formula  system  functional  remark  result
bare amorphous InGaZnO4  Cl atom (bonded to Zr, and to In of the surface) of intact adsorbed ZrCl4, coverage 0.86 per nm²  r2SCAN+rVV10  one small patch, and a learned potential made the glass  bond length Cl-Zr 2.62 Å; bond length Cl-In (to the surface) 2.57 Å; height above the adsorbate-free surface's top heavy atom 0.5 Å
β-Si₃N₄(0001) (6.0 NH₂/nm², 6.0 NH/nm²)  Cl atom (bonded to Zr; accepting an H bond from N; one of 3 alike) of intact adsorbed ZrCl4, surface concentration Γ = 0.67 nm⁻²  r2SCAN+rVV10  -  bond length Cl-Zr 2.38 Å; hydrogen-bond length from H to its acceptor (accepted from N) 2.59 Å; height above the adsorbate-free surface's top heavy atom 2.2 Å
α-cristobalite SiO₂(101) slab terminated by 2.4 Me3SiO and 2.4 OH groups per nm² of surface  Cl atom (bonded to Zr; accepting an H bond from O; one of 4 alike) of intact adsorbed ZrCl4, surface concentration Γ = 0.61 nm⁻²  r2SCAN+rVV10  one of several forms of this termination  bond length Cl-Zr 2.42 Å; hydrogen-bond length from H to its acceptor (accepted from O) 2.52 Å; height above the adsorbate-free surface's top heavy atom -1.3 Å
bare Al(111)  Cl atom (bonded to Zr; one of 2 alike) of intact adsorbed ZrCl4, coverage 0.91 per nm²  r2SCAN+rVV10  -  bond length Cl-Zr 2.39 Å; height above the adsorbate-free surface's top heavy atom 3.5 Å
Si(100)-(2×1):H,OH with one of each on every dimer and all OH along the same edge of the row  Cl atom (bonded to Zr; one of 4 alike) of intact adsorbed ZrCl4, surface concentration Γ = 0.85 nm⁻²  r2SCAN+rVV10  -  bond length Cl-Zr 2.40 Å; height above the adsorbate-free surface's top heavy atom 0.2 Å
F/a-Al₂O₃ at 7.2 F atoms nm⁻²  Cl atom (bonded to Zr, and to Al of the surface) of intact adsorbed ZrCl4, surface concentration Γ = 0.90 nm⁻²  r2SCAN+rVV10  one small patch, and a learned potential made the glass; the surface is metastable, as it has a lower form; a bond of the surface opens  bond length Cl-Zr 2.57 Å; bond length Cl-Al (to the surface) 2.29 Å; height above the adsorbate-free surface's top heavy atom 0.5 Å
Ir(111) with a quarter monolayer of O adsorbed at fcc hollows in a (2×2) pattern  Cl atom (bonded to Zr; one of 2 alike) of intact adsorbed ZrCl4, surface concentration Γ = 0.98 nm⁻²  r2SCAN+rVV10  -  bond length Cl-Zr 2.36 Å; height above the adsorbate-free surface's top heavy atom 2.3 Å